DFT results

TM run on Al3Rh2 (P-3m1) finished: DOS within ~0.2 eV of EF = 0.576 states/eV per atom
PET-OMAD-S (machine-learned potential) run on HfNiP (P-6m2), +2.4% biaxial strain parallel to (0001) (remark: without LO-TO splitting) finished: highest phonon wavenumber at q = 0 (without LO–TO splitting) = 397 1/cm
rMS-RPBEl run on MgCd2HgSe4 (Pmm2) finished: V/N = 29.2 Å³/atom
DFT (r2SCAN) run on AgSc2AsSe2 (I-4m2), +3% uniaxial strain along [100] finished: strain energy = 2.154 meV/atom, uniaxial stress (tension positive) = 0.811 GPa
rVV10 run on Sr3Ca3Pt3Ag2Au (C2), +2.4% biaxial strain in the (100) plane, other dimensions held finished: DOS within ~0.4 eV of EF = 0.417 states/eV per atom
DFT-PBEsol run on Hf4Zr2TiCrN4 (Imm2) finished: V/N = 14.1 Å³/atom
SevenNet-0 (machine-learned potential) run on Y2C3N6 (C2/m) finished: B0 = 105 GPa
DFT (r2SCAN) run on Be2CdZnO4 (P3m1) finished: ρ = 5.356 g/cm^3, average distance from each atom to its closest neighbor = 1.755 Å, unit-cell edge length a = 2.992 Å, lattice parameter c = 10.39 Å, average distance from the O site to its 4 nearest neighbors = 1.891 Å
GW (G0W0@r2SCAN) run on ordered Rb0.5K0.5Br (R-3m) finished: computed VBM–CBM gap = 7.17 eV
DFT (r2SCAN) run on ZrMo4VN6 (R3), cell parameters taken from ZrNb4VN6 finished: average distance from each atom to its closest neighbor = 2.161 Å, average distance from the Mo site to its 6 nearest neighbors = 2.191 Å
DFT-PBEsol run on Zn5SSe4 (I-4m2) finished: B0 = 68 GPa
DFT-PBEsol run on CrVO4-type InPO4 (Cmcm) (remark: without LO-TO splitting) finished: highest phonon wavenumber at q = 0 (without LO–TO splitting) = 1138 1/cm
DFT (r2SCAN) run on Pt2InSn (P4/mmm) finished: V/N = 18.1 Å³/atom
PBEsol+D3(BJ) run on Ag3InGa2O6 (C2/m) (remark: doubtful) finished: mh* (harmonic average over directions) = 0.717 m_e
hybrid DFT (HSE06) run on δ-AuSn (P63/mmc), +3% uniaxial strain along [1-100], other dimensions held finished: DOS within ~0.2 eV of EF = 0.323 states/eV per atom, mean magnitude of the group velocity on the Fermi surface = 11.50 10⁵ m/s, strain energy = 5.922 meV/atom, uniaxial stress (tension positive) = 2.637 GPa
MACE-MPA-0 (machine-learned potential) run on LaYCu2O2Te2 (P4mm) finished: B0 = 73 GPa